| Compound | Space group | Case | Theory | Remark | Result |
|---|---|---|---|---|---|
| BaPd2Ga | R-3m | - | MS2 | - | density of states within about 0.2 eV of the Fermi level 0.482 states/eV per atom; mean Fermi velocity 5.110 10⁵ m/s |
| Pb3Zn4S5Se2 | R3m | - | MACE-MPA-0 (machine-learned potential) | - | volume 26.4 Å³ per atom |
| Bi2WO6 | Aea2, #41 | +2% (100) biaxial strain | rev-vdW-DF2 | - | calculated band gap 2.54 eV |
| W4PtGaS8 | F-43m, #216 | - | r2SCAN | - | energy of formation -0.59 eV per atom |
| RuAl2 | I4/mmm, #139 | +2% uniaxial deformation along [110], cell otherwise fixed | PET-OMAD-S+D3(BJ) (machine-learned potential) | - | energy relative to the unstrained cell 5.500 meV/atom; uniaxial stress, positive in tension 6.370 GPa |
| Sr2Au6In | Fm-3m, #225 | - | r2SCAN | - | volume 23.9 Å³ per atom |
| AgAlO2 | Pna2_1, #33 | under uniaxial strain of +1% in the [010] direction | r2SCAN | - | onset of strong absorption (10 per μm) 4.108 eV; reflectance at 589 nm 11.42 %; refractive index at 589 nm 2.014; extinction coefficient at 589 nm 0.104; refractive index at 193 nm 2.080; extinction coefficient at 193 nm 0.538 |
| LaRuOsSi2 | I-4m2, #119 | - | HSE06 | - | lowest optical phonon at the zone centre (negative if imaginary) 118.0 cm⁻¹ |
| TiNbSb | I4mm, #107 | - | PET-OMat-S (machine-learned potential) | - | lowest optical phonon at the zone centre (negative if imaginary) 163.7 cm⁻¹ |
| Ni5PbAs | P4/mmm, #123 | same cell size and shape as Ni5GeAs | optB88-vdW | - | density of states within about 0.2 eV of the Fermi level 0.572 states/eV per atom |
| Ag5Au3 | Amm2, #38 | - | PET-OMat-S (machine-learned potential) | - | shear modulus (Hill average) 21.28 GPa; Young's modulus (Hill average) 59.75 GPa; Poisson's ratio (Hill average) 0.404; longitudinal speed of sound in a polycrystal 3.169 km/s; transverse speed of sound in a polycrystal 1.272 km/s; elastic Debye temperature 164.2 K |
| PtNi7 | P-6m2, #187 | - | HSE06 | doubtful: the cell isn't fully relaxed | volume 12.1 Å³ per atom |
| FeCo7 | Fm-3m, #225 | - | WC | - | volume 10.7 Å³ per atom |
| In3Al3P4As2 | P3m1, #156 | +3% (0001) biaxial strain | r2SCAN | - | mean electron mass 0.11 electron masses |
| Ba2CoPO6 | Fm-3m | no spin | LDA | - | density of states within about 0.4 eV of the Fermi level 0.732 states/eV per atom |
| TaTi2Se6 | C2/m, #12 | - | HSE06+D3(BJ) | - | density of states within about 0.2 eV of the Fermi level 0.286 states/eV per atom |